DFT results

optB88-vdW//rev-vdW-DF2 run on *SiHF → *SiH + *F over Ir(211) (remark: the same calculation in rev-vdW-DF2 missed its lab check) finished: reaction barrier measured from the adsorbed reactant = 1.11 eV
transition-state theory on rev-vdW-DF2//r2SCAN+rVV10 (no better than guessing on published processes) run on clean W(110) surface versus an a-SiO2 surface with 4.1 OH groups per nm², initial uptake of HfCl4 after the inhibitor N,N-dimethylaniline (100 Pa; a layer with a one-molecule gap in each cell wherever it stays), p_precursor = 10 Pa (remark: this method missed its lab check on sticking probabilities; first steps on ideal surfaces, not a film's selectivity; one patch of a glass that a learned potential made; the slab has a lower form; this approach missed its lab check on selectivity; uptake on W(110) may be too high) finished: lg of the substrate-to-substrate uptake rate ratio, W(110) divided by SiO2, T = 150 °C = 0.1, lg of the substrate-to-substrate uptake rate ratio, W(110) divided by SiO2, T = 250 °C = 0.4, lg of the substrate-to-substrate uptake rate ratio, W(110) divided by SiO2, T = 350 °C = 1.0
r2SCAN-D4//ωB97X-D3(BJ) run on the gas-phase dissociative ionization e⁻ + RuI2(CO)2 → RuI2(CO)⁺ + CO + 2 e⁻ (remark: not checked against measurements; a ground state's spin is unsure) finished: thermochemical threshold at 0 K = 10.53 eV
ωB97M-V//r2SCAN+rVV10 run on amorphous Al2O3 with 7.2 OH per nm², reaction O-H* + Si2H6 → O-SiH3* + SiH4, 1.11 nm² cell (remark: r2SCAN+rVV10 missed its lab check on barriers; one patch of a glass that a learned potential made; other bonds change too; the slab has a lower form) finished: apparent barrier (transition state vs. separated reactants) = 0.28 eV
scalar-relativistic r2SCAN run on C–W pair (neutral atoms, isolated), lowest-lying state found, rV(r)/(Z_1Z_2) in atomic units (remark: not checked against measurements; lacks spin-orbit coupling, which matters here) finished: Coulomb screening function at an internuclear distance of 1.4 Å = -0.000329, Coulomb screening function at an internuclear distance of 1.5 Å = -0.000875
DD-PBE0 run on N on O's site in amorphous InGaZnO4 of low density (5.53 g/cm³), at an O site originally bonded to Ga at 1.81 Å, Ga at 1.90 Å, In at 2.14 Å (remark: a learned potential made the glass; not checked against measurements, and a related check on crystals missed; a single hole may be bound too weakly; one site in one model) finished: effective electron correlation energy (U) = 0.87 eV
optB88-vdW//r2SCAN+rVV10 run on bare Mo(110), reaction Mo(NtBu)2(NMe2)2 → Mo(NtBu)2(NMe2)* + NMe2* (Mo(NtBu)2(NMe2)2 = bis(tert-butylimido)bis(dimethylamido)molybdenum) at a full inhibitor layer of ethanol (bound by EtOH → C2H5O* + ½ H2; 5.9 per nm²), 1.54 nm² cell (remark: not checked against measurements; an unconfirmed saddle; its electronic state is in doubt; the inhibitors move aside, over an unknown barrier) finished: apparent barrier (transition state vs. separated reactants) = 2.26 eV, activation barrier from the adsorbed state = 3.24 eV, shift of the transition-state energy by the inhibitor, inhibited less uninhibited surface, each at its best site = 6.28 eV
rev-vdW-DF2//r2SCAN+rVV10 run on bare Pd(110) following chlorine adsorption, 9.3 × 10¹⁴ cm⁻² Cl added, removal of one surface atom as Pd(g), surface area of 0.86 nm² per cell (remark: not checked against measurements; a rebuilt layer, which a real surface needn't reach; an upper bound; its electronic state is in doubt; r2SCAN+rVV10's magnetism here may be an artefact) finished: minimum removal energy over the sites sampled, any ligands coming from the surface = 4.27 eV
r2SCAN molecular dynamics run on clean Si(100) (p(2×2), buckled dimers), recoil ejection of Si from the surface, kick along the outward normal to the Si atom, which has 4 Si-Si bonds to the surface and lies 1.46 Å below the highest atom, 1.18 nm² cell at 0 K, one trajectory after a recoil of 10.49 eV finished: normal component of the Si kinetic energy after 58.78 fs = 2.45 eV, normal component of the Si kinetic energy after 72.53 fs = 1.65 eV, normal component of the Si kinetic energy after 89.35 fs = 1.07 eV, normal component of the Si kinetic energy after 109.74 fs = 0.76 eV
CCSD(T)//ωB97X-D3(BJ) run on gas-phase ligand-exchange reaction WF6 + SiH3N(CH3)2 → W(N(CH3)2)F5 + SiH3F (remark: not checked against measurements) finished: ΔH of reaction at 298 K = -79.1 kJ mol⁻¹
r2SCAN+rVV10 run on Sc adatom on free-standing graphene with a hexavacancy (one six-membered ring missing) whose 6 rim atoms are replaced by O (remark: not checked against measurements; the atom falls into the opening, which then holds it; leaving the opening costs more) finished: energy barrier for passing through the monolayer from the landing site = 0.00 eV
rev-vdW-DF2 on r2SCAN+rVV10 geometries run on organosilicate glass (SiCOH) with CH3/Si = 1/3 (Si30C10O55H30 model), reaction Si-CH3 + HCl → Si-Cl + CH4 of one molecule with one Si-CH3 bond, attack on Si bonded to 3 O and 1 C, cleaving one typical 1.83 Å bond to C that carries 3 H and 1 Si, at 109°, 111° and 112° to that bond (remark: not checked against measurements; the glass is a bond-switching model) finished: encounter complex energy relative to the infinitely separated molecule and glass = -0.18 eV
ωB97M-V//ωB97X-D3(BJ) run on gaseous Re(NMe2)⁻, sextet, anion of: (dimethylamido)rhenium finished: change in electronic energy from sextet to quartet = 0.53 eV
r2SCAN + T-matrix and Boltzmann transport run on 4H-SiC, tin replacing silicon (Sn_Si), 4H, hex. Si lattice site, uncharged, 1E+20 defects/cc (remark: this method missed its lab check) finished: mean inverse phonon lifetime at 2 THz from defect-induced force-constant changes alone = 0.016 ns⁻¹, mean inverse phonon lifetime at 3 THz from defect-induced force-constant changes alone = 0.10 ns⁻¹, mean inverse phonon lifetime at 4 THz from defect-induced force-constant changes alone = 0.43 ns⁻¹, mean inverse phonon lifetime at 6 THz from defect-induced force-constant changes alone = 5.0 ns⁻¹, mean inverse phonon lifetime at 8 THz from defect-induced force-constant changes alone = 47 ns⁻¹, mean inverse phonon lifetime at 12 THz from defect-induced force-constant changes alone = 23 ns⁻¹
ωB97M-V//ωB97X-D3(BJ) run on gaseous ReF4, name: rhenium tetrafluoride (remark: a ground state's spin is unsure) finished: contribution of rhenium 5d atomic orbitals to the molecular orbital holding the excess electron in the relaxed anion = 67 %, contribution of rhenium 6s atomic orbitals to the molecular orbital holding the excess electron in the relaxed anion = 32 %, root-mean-square orbital radius r_rms of the excess electron (relaxed anion) = 1.4 Å
optB88-vdW//rev-vdW-DF2 run on NiCl2 on the mixed aluminum/nickel-terminated NiAl (110) surface (remark: the same calculation in rev-vdW-DF2 missed its lab check on binding energies) finished: Gibbs free energy change on adsorption (harmonic) at 200 °C and 10 Pa = -1.82 eV, Gibbs free energy change on adsorption (harmonic) at 300 °C and 10 Pa = -1.57 eV, Gibbs free energy change on adsorption (harmonic) at 400 °C and 10 Pa = -1.32 eV
PBEsol ΔSCF on r2SCAN+rVV10 geometries run on clean Rh(111), C atom (bonded to H and 2 O) of intact adsorbed HCOOH, adsorption density 1.01 nm⁻² (remark: not checked against measurements; at best metastable, as a reacted form is lower) finished: C 1s binding energy shift vs. gaseous HCOOH (reference C bonded to H and 2 O) after adding the work function of the surface without the adsorbate = -2.95 eV
ωB97M-V//ωB97X-D3(BJ) run on the gas-phase dissociative ionization e⁻ + SnH2(OH) → SnH2 + OH⁺ + 2 e⁻ (remark: not checked against measurements) finished: thermochemical threshold at 0 K = 15.70 eV
r2SCAN+rVV10 run on TiO2 (rutile), (110) film clamped to the lattice of SnO2, space group Ima2 (remark: not checked against measurements) finished: average bond length at the Ti sites = 1.927 Å, shortest nearest-neighbour bond length at Ti sites = 1.767 Å, effective coordination number (ECoN) of Ti = 4.6, maximum Ti displacement from the ideal position = 0.36 Å, maximum O displacement from the ideal position = 0.14 Å
rev-vdW-DF2 run on TiN(111) with a full layer of F in place of the next N layer, with adsorbed NH3, 1.08 intact molecules per nm² (remark: not checked against measurements; an idealized termination) finished: adsorption energy E_ads (negative = exothermic) = -0.12 eV
ωB97X-D3(BJ) run on gaseous Co(SiH3)(CO)⁺, doublet, cation of: carbonyl(silyl)cobalt finished: Co-Si internuclear distance = 2.165 Å, Co-C internuclear distance = 1.871 Å, ∠C–Co–Si = 116 degrees
r2SCAN + T-matrix and Boltzmann transport run on rock-salt MgO, tin replacing magnesium (Sn_Mg), 1E20 defects/cc, defect charge +2, free-carrier scattering off (remark: this method missed its lab check on dopants that give free carriers) finished: average phonon-defect scattering rate at 2 THz due to the mass difference only = 2.2 ns⁻¹, average phonon-defect scattering rate at 3 THz due to the mass difference only = 28 ns⁻¹, average phonon-defect scattering rate at 4 THz due to the mass difference only = 370 ns⁻¹, average phonon-defect scattering rate at 6 THz due to the mass difference only = 70 ns⁻¹, average phonon-defect scattering rate at 8 THz due to the mass difference only = 29 ns⁻¹, average phonon-defect scattering rate at 12 THz due to the mass difference only = 21 ns⁻¹
r2SCAN ΔSCF on r2SCAN+rVV10 geometries run on clean Ru(0001), surface Ru atom (bonded to 9 Ru, and to C of the adsorbate; level with the adsorbate-free surface's top heavy atom; one of 6 alike) beside reacted GaMe3 (split into CH3Ga (on Ru) and 2 × CH3 (on Ru)), adsorption density 0.99 nm⁻² (remark: its lab check passed, but had no case like this; other products may be lower) finished: Ru 3d5/2 XPS peak position on a Fermi-referenced binding-energy scale calibrated with one measured line = 279.78 eV, ΔBE(Ru 3d5/2) vs. the substrate peak = -0.21 eV, Ru 3d5/2 core-level shift excluding final-state screening, relative to the same line of the substrate = -0.17 eV, relaxation contribution to the Ru 3d5/2 chemical shift with respect to the substrate peak = -0.04 eV
r2SCAN-D4//ωB97X-D3(BJ) run on gas-phase reaction MoOF4 + SiH(NH2)3 → MoH(O)F3 + SiF(NH2)3, second reactant: a molecular model of a hydride on nitride; surface modeled: silicon nitride (remark: not checked against measurements) finished: ΔH of reaction at 298 K = -40.0 kJ mol⁻¹
RPBE//rev-vdW-DF2 run on CH3CHCH2 on the mixed cobalt/silicon-terminated CoSi2 (110) surface (remark: the same calculation in rev-vdW-DF2 missed its lab check on binding energies) finished: Gibbs free energy change on adsorption (harmonic) at 200 °C and 10 Pa = 0.75 eV, Gibbs free energy change on adsorption (harmonic) at 300 °C and 10 Pa = 1.02 eV, Gibbs free energy change on adsorption (harmonic) at 400 °C and 10 Pa = 1.30 eV
optB88-vdW//r2SCAN+rVV10 run on bare Cu(111), reaction Ru(EtCp)2 → C14H17Ru* + H* (by C-H scission; Ru(EtCp)2 = bis(ethylcyclopentadienyl)ruthenium) at a full inhibitor layer of diethyl sulfide (bound by Et2S → C4H9S* + ½ H2; 2.7 per nm²), 1.48 nm² cell (remark: not checked against measurements; the inhibitors move aside, over an unknown barrier) finished: ΔE_r for forming the adsorbed products from the non-interacting reactants = 0.61 eV
ωB97X-D3(BJ) run on the gas-phase reaction Si(CH3)2(N(CH3)2)2 + SiF(OSiH3)3 → SiF(CH3)2(N(CH3)2) + Si(OSiH3)3(N(CH3)2), second reactant: a molecular model of a fluoride; surface modeled: silica finished: entropy of reaction at 298 K and 1 bar = 13.8 J/(mol K), zero-point energy difference (products minus reactants) = 0.6 kJ mol⁻¹
RPBE on r2SCAN geometries run on N4 Si3, recoiling N atom, one simulation in a 182-atom β-Si3N4 cell at 0 K, 20.6 eV transferred to an atom outside the threefold axes with 3 bonds to Si, driving it away from one partner approx. 3° off their bond line, 54° from the direction of a bonded neighbour, polar angle 93° from c, N atom at forward distance 4.2 Å and lateral offset 0.2 Å (remark: not checked against measurements) finished: stored energy of the relaxed damage = 9.60 eV
hybrid DFT (HSE06) run on hexagonal La2O3, fluorine interstitial (F_i), Δμ_i = 0 for all elements, relative to the elemental phases (remark: a lower state may be missing; not checked against measurements) finished: E_form (E_F at midgap) = -3.14 eV, energetically most favorable charge state, Fermi level halfway between VBM and CBM = -1 e, formation energy at the VBM for charge state -1 = -0.50 eV
one-shot HSE06 on r2SCAN+rVV10 orbitals and geometries run on free-standing (001) slab of monoclinic (P21/c) HfO2 with 8 cation layers, adsorbate density 2 H2O/26 Å² on each face (remark: not checked against measurements; sensitive to the arrangement of H) finished: IE shift vs. bare film (from bulk E_v, avg. of both faces) = -1.46 eV
LAK on r2SCAN geometries run on non-crystalline In-Ga oxide of metal composition In:Ga = 1:1, O atom (neighbours In at 2.14 Å (which has 6 O), In at 2.17 Å (6 O), In at 2.21 Å (5 O), In at 2.22 Å (5 O); 3.46 Å from the defect) at an O vacancy holding one H (charge +1; as H on metal; the missing O was bonded to 4 In; nearest metals In at 2.2 Å, In at 2.3 Å, In at 2.4 Å, In at 2.5 Å and In at 3.7 Å) (remark: such values missed their lab check; a learned potential made the glass) finished: ¹⁷O QCC (C_Q) = -1.44 MHz, asymmetry parameter η of the electric field gradient tensor = 0.63
HISS run on O-vacancy defect near the interface of an amorphous SiO2 film on amorphous InGaZnO4 (model #2), mixed In/Si coordination (2 In, 1 Si), 0.5 Å inside a-InGaZnO4 from interface 2, E_F at the top of the a-InGaZnO4 valence band, μ set by molecular O2 (remark: one site in one model; the defect moves or rebonds away from this site; not converged with the cell's size; a lower structure may be missing; not checked against measurements) finished: formation energy, charge state +2 = -2.11 eV